DFT results

Within rev-vdW-DF2, the (001) orthorhombic AgSr2 surface (Pnma) (11.1 Å thick) is found to have a work function of 2.5 eV.

the (11-20) rhombohedral SnTi2N surface (R3m) (7.7 Å thick) was studied in r²SCAN, where its work function equals 3.6 eV.

Within r²SCAN, a W-for-vanadium substitution in a sheet of V2PtS6 (1 of 6 replaced) is found to have a work function of 5.4 eV.

Within r²SCAN+D3(BJ), the (111) surface of Mg2Rh6C (Fm-3m) (18.1 Å film) is found to have a work function of 4.7 eV.